formula  symmetry  system  theory  remark  result
AgF2  Cmce  +1% biaxial strain in the (010) plane  r²SCAN  -  D(E) averaged from about 0.2 eV below to about 0.2 eV above E$_F$ 0.530 states/eV per atom
ZrNb$_2$Pt  Ama2  at p = 1.5 GPa  r²SCAN  -  volume per atom 18.0 A^3/atom
Mn$_2$Rh$_3$Ge  P$\bar{3}$m1  -  HSE  doubtful: it includes the strain energy of another functional's geometry  formation energy per atom -0.74 eV per atom
RhBi$_2$  C2/m  -  GGA-PBEsol  -  elastic Debye temperature θ$_D$ 140.0 K
CuNiO$_2$  Pmmm  -  r²SCAN  -  lattice constant a 2.799 Å; unit-cell parameter b 2.870 Å; unit-cell parameter c 15.18 Å; crystallographic density D$_x$ 6.300 g/cm3; mean nearest-neighbor separation 1.890 Å; shortest Ni–X distance (X in the first shell) 1.864 Å
Sc$_2$Al$_2$GaN$_5$  R$\bar{3}$m  -  PBEsol0  without LO-TO splitting  highest optical phonon frequency at Γ 793 cm⁻¹
Mn$_2$Pd$_4$InSn  R$\bar{3}$m  ferromagnetic  GGA-PBEsol  -  D(E) averaged from about 0.4 eV below to about 0.4 eV above E$_F$ 0.486 states/eV per atom; spin polarization P close to the Fermi level -22.41 %; maximum local spin moment 3.855 Bohr magnetons
Rb$_2$Ag$_2$ZrSe$_4$  C222  at p = 1 GPa  HSEsol  -  computed band gap E$_g$ 2.44 eV
PbMgSn$_2$SeS$_3$  Cm  -  MGGAC  -  computed minimum direct band gap 1.200 eV
LiZn$_2$AlO$_4$  I$\bar{4}$2m  -  GGA-PBEsol  -  formation energy per atom -2.13 eV per atom
F  Pbca  -  rVV10  -  average electron effective mass 3.41 m0
LuMoN$_3$  Ama2  -  r²SCAN  -  lowest photon energy hν with α ≥ 10 μm⁻¹ 2.082 eV; reflectance R at λ = 589 nm 33.31 %; optical constant n at 589 nm 3.649; extinction coefficient at 589 nm 0.522; optical constant n at 193 nm 2.042; extinction coefficient at 193 nm 1.734
MoP  P6$_3$/mmc  -  PET-OMat-S (machine-learned potential)  -  lowest Γ-point phonon frequency excluding acoustic modes (imaginary reported as negative) 164.4 cm⁻¹
ScHI$_2$  R3m  applied [1$\bar{1}$00]–[0001] shear of +4.5%  DFT-LDA  doubtful  average electron effective mass 0.86 m0
triclinic Ba2HfBiO6  P-1  -0.8% biaxial strain in the (010) plane  MACE-MPA-0 (machine-learned potential)  -  volume per atom 15.9 A^3/atom
SrCu$_2$Ga$_2$  P4/nmm  -  MACE-MPA-0 (machine-learned potential)  -  C$_{44}$ 3.45 GPa; ν (Hill average) 0.403